{"formula": "tetragonal (P42/nmc) phase of HfO2 doped with B on 12.5% of cation sites, with 3.12% of the O sites vacant for charge compensation", "case": "stress-free, one quasi-random Hf28B4O62 cell", "xc": "r2SCAN+rVV10", "remark": "the tetragonal cell is distorted, and is tetragonal only on average", "effective coordination number of B": 3.4, "mean bond length of B [Å]": 1.465, "effective coordination number of Hf": 6.1, "mean bond length of Hf [Å]": 2.102, "effective coordination number of O": 2.7, "mean bond length of O [Å]": 1.960}
{"formula": "tetragonal (P42/nmc) Hf0.5Zr0.5O2 with B on 6.25% of the cation sites and compensating vacancies on 1.56% of the O sites", "case": "stress-free, one quasi-random Hf15Zr15B2O63 cell", "xc": "r2SCAN+rVV10", "remark": "the tetragonal cell is distorted, and is tetragonal only on average", "effective coordination number of B": 3.0, "mean bond length of B [Å]": 1.395, "effective coordination number of Hf": 6.7, "mean bond length of Hf [Å]": 2.133, "effective coordination number of Zr": 6.5, "mean bond length of Zr [Å]": 2.135}
{"formula": "P21/c monoclinic phase of ZrO2 with B dopants at 6.25% of cation sites and charge-neutralizing O vacancies at 1.56% of sites", "case": "stress-free, one quasi-random Zr30B2O63 cell", "xc": "r2SCAN+rVV10", "effective coordination number of B": 3.0, "mean bond length of B [Å]": 1.384, "effective coordination number of Zr": 6.6, "mean bond length of Zr [Å]": 2.137, "effective coordination number of O": 3.1, "mean bond length of O [Å]": 2.063}
{"formula": "monoclinic (P21/c) Hf0.5Zr0.5O2 with B on 12.5% of the cation sites and compensating vacancies on 3.12% of the O sites", "case": "stress-free, one quasi-random Hf14Zr14B4O62 cell", "xc": "r2SCAN+rVV10", "effective coordination number of B": 3.0, "mean bond length of B [Å]": 1.383, "effective coordination number of Hf": 6.5, "mean bond length of Hf [Å]": 2.114, "effective coordination number of Zr": 6.6, "mean bond length of Zr [Å]": 2.133}